First-principles data

Calculations on Hg3Zn2Be5Te10 (C222, no. 21) with r2SCAN with spin-orbit coupling yield a r2SCAN spin splitting at the conduction band minimum of 0.000 meV, a linear spin-splitting coefficient at the conduction band minimum (r2SCAN) of 0.23 eV Å, a Rashba contribution to the spin texture at the conduction band edge (r2SCAN) of 0.00 %, a single-axis share of the spin texture at the conduction band minimum in r²SCAN of 78 %, a r²SCAN-calculated overall uniaxial share of spin polarisation at the conduction band edge of 78 % and a ΔE_valley (VBM, r2SCAN) of 0.000 meV. Calculations on Hg2Al4GeSiAs8 (Pm, no. 6) with r2SCAN with spin-orbit coupling yield a r2SCAN spin splitting at the conduction band minimum of 0.000 meV, a linear spin-splitting coefficient at the conduction band minimum (r2SCAN) of 0.11 eV Å, a Rashba contribution to the spin texture at the conduction band edge (r2SCAN) of 66 %, a single-axis share of the spin texture at the conduction band minimum in r²SCAN of 78 %, a r²SCAN-calculated overall uniaxial share of spin polarisation at the conduction band edge of 78 % and a ΔE_valley (VBM, r2SCAN) of 0.000 meV. Calculations on CsBa2AgHg2Te2Se2F2 (Cm) with r2SCAN with spin-orbit coupling yield a r2SCAN spin splitting at the conduction band minimum of 5 meV, a linear spin-splitting coefficient at the conduction band minimum (r2SCAN) of 0.12 eV Å, a Rashba contribution to the spin texture at the conduction band edge (r2SCAN) of 48 %, a single-axis share of the spin texture at the conduction band minimum in r²SCAN of 88 %, a r²SCAN-calculated overall uniaxial share of spin polarisation at the conduction band edge of 86 % and a ΔE_valley (VBM, r2SCAN) of 0.000 meV.